Task: estimate the mBEEF result for a neutral N vacancy (site 1 of 3) in Nb5WC3N3 (P3m1) (48-atom cell, from the pure elements) (remark: doubtful: it includes the strain energy of another functional's geometry).
Answer: formation energy 3.56 eV

Q: What does LDA give for Mo_Ta (site 2 of 3) in Ta5TiC3 (#146) (1-in-20 replacement)?
A: The density of states within about 0.4 eV of the Fermi level is 0.494 states/eV per atom.

Q: What does r²SCAN give for Bi substituting for Sb (6-fold site) in KV3Sb5 (P6/mmm) (1 in 15)?
A: The substitution energy is 0.71 eV.

Task: estimate the rev-vdW-DF2 result for P_Se in ordered Sb2Se0.5Te2.5 (#160) (1-in-4 replacement).
Answer: substitution energy 1.00 eV